Calculated properties

According to DFT-PBEsol, a (100)-oriented Sr2PbGe2 surface in Cmmm (4.0 Å film) (remark: doubtful) has a DOS within ~0.2 eV of EF of 0.849 states/eV per atom.
According to r²SCAN+SOC, a (010)-oriented Y6GeTe3Se2 surface in C2/m (6.2 Å film) has a DOS within ~0.2 eV of EF of 0.467 states/eV per atom.
At the DFT-HSE06 level, Rh4PtAl5 in P4/mmm shows a DOS within ~0.2 eV of EF of 0.203 states/eV per atom.
According to r²SCAN+SOC, a (110)-oriented Pd2AgSb surface in Fm-3m (9.1 Å film) (remark: doubtful) has a DOS within ~0.2 eV of EF of 0.461 states/eV per atom.
At the DFT-HSE06 level, a (11-20)-oriented Mg6Ir2Ag surface in P-3m1 (4.5 Å film) shows a DOS within ~0.2 eV of EF of 0.288 states/eV per atom.
At the DFT-HSE06 level, a (010)-cut slab of CaPtGa2 (about 10 Å thick, with Sr for the outermost Ca) shows a DOS within ~0.2 eV of EF of 0.361 states/eV per atom.
According to HSE06+D3(BJ), a 2D sheet of MgSc2Br6 in C2/m (2 layers) has a DOS within ~0.2 eV of EF of 0.478 states/eV per atom.
According to HISS, Sc3ZnN in Cmcm has a DOS within ~0.2 eV of EF of 0.560 states/eV per atom.
At the vdW-DF2 level, a (110)-oriented RuCo4Ni surface in Amm2 (6.4 Å film) shows a DOS within ~0.2 eV of EF of 1.601 states/eV per atom, a spin polarization around the Fermi energy of -34.41 % and a largest local spin magnetic moment μ_spin of 1.839 μ_B.
According to DFT-r2SCAN, CoNi3Cu3 in R3m has a DOS within ~0.2 eV of EF of 0.860 states/eV per atom, a spin polarization around the Fermi energy of -66.57 % and a largest local spin magnetic moment μ_spin of 1.946 μ_B.
According to HSE03, a (001)-oriented TaNbGe surface in Pnma (12.7 Å film) has a DOS within ~0.2 eV of EF of 0.477 states/eV per atom.
At the r²SCAN+rVV10 level, Ni3Sn in I4/mmm shows a DOS within ~0.2 eV of EF of 0.604 states/eV per atom and an average band velocity magnitude at EF of 4.176 10⁵ m/s.
At the r²SCAN+rVV10 level, a (11-20)-oriented PdNiAuIn2 surface in P3m1 (6.5 Å film) shows a DOS within ~0.2 eV of EF of 0.499 states/eV per atom.
At the DFT-r2SCAN level, the (110) surface of Ni5Ge in Cmme (8.1 Å film) shows a DOS within ~0.2 eV of EF of 1.088 states/eV per atom, a spin polarization around the Fermi energy of -62.69 % and a largest local spin magnetic moment μ_spin of 0.763 μ_B.
At the TM level, a 2D sheet of Ti2Sn3S6Se4 in C2/m (2 layers) shows a DOS within ~0.2 eV of EF of 0.186 states/eV per atom.
According to DFT-PBEsol, a (11-20)-oriented FeCo4Ni surface in P3m1 (3.7 Å film) has a DOS within ~0.2 eV of EF of 1.346 states/eV per atom and a largest local spin magnetic moment μ_spin of 2.909 μ_B.